First-principles data

Crystal; Symmetry; System; Theory; Remark; Result
monoclinic Ti6C5 (titanium carbide); C2/m; (131) surface; r2SCAN meta-GGA; -; surface energy 1.99 J/m²
Cs2Rb4O; I4/mmm; -; r2SCAN meta-GGA; the magnetic order is undecided; magnetic moment 0.07 μB per atom
β-indium monoselenide; -; sulfur interstitial; the study of a defect (r2SCAN+rVV10, against HSE06's band edges); -; "defect's formation energy in mid-gap, under the growth that favours it 0.69 eV; interstitial's formation energy in mid-gap, from its element -0.21 eV"
cubic cobalt gallate (CoGa2O4); Fd-3m; -; r2SCANh; -; "largest atomic moment 2.50 μB; magnetisation 0.00 T; lead of parallel spins over the best other order -10 meV per magnetic atom"
rhombohedral magnesium zirconate (MgZrO3); R3c; -; r2SCAN meta-GGA; -; volume 11.5 Å³ per atom
monoclinic intermetallic Sc3CoGa3 (20-1); C2/m; -; r2SCAN meta-GGA; -; adsorption energy of whole H2O in r2SCAN -0.98 eV
tetragonal intermetallic BaAu12; I4/mmm; -; RPBE; +0.08 eV on another face; adsorption energy of OH by RPBE -0.24 eV
Ra8HfTi7O24; I4mm; -; r2SCAN meta-GGA; -; formation energy -3.32 eV per atom
orthorhombic intermetallic GdRhZn; Pnma; -; r2SCAN+rVV10; the magnetic order is undecided; "largest atomic moment 7.06 μB; magnetisation 0.00 T; size of the spin polarisation at Fermi level 0.00 %; lead of parallel spins over the best other order -4 meV per magnetic atom"
orthorhombic NiTiTe2 (nickel titanium telluride); Cmce; -; r2SCAN+rVV10; -; "shear modulus 16 GPa; Young's modulus 42 GPa"
In2O(PO4); P-1; -; r2SCAN+rVV10; -; bulk modulus 103 GPa
Sc4InN3; P63/mmc; neutral N vacancy; r2SCAN meta-GGA; -; change of the net moment by a vacancy 0.00 μB
monoclinic TlCu2Te3 (thallium copper telluride); Cc; (22-1) surface; r2SCAN+rVV10; -; surface energy 0.52 J/m²
monoclinic SnCdAg2Se2S2; C2; germanium dopant on a sulfur site; the study of a defect (r2SCAN+rVV10, along one configuration coordinate); -; "width of the defect's emission band at half its height, at 300 K 0.22 eV; defect's Huang-Rhys factor 8.8"
ZrNb3C4; Pm-3m; -; r2SCAN meta-GGA; -; volume 11.7 Å³ per atom
LTT CoLa2O4 (100); -; -; r2SCAN meta-GGA; -; surface energy 1.04 J/m²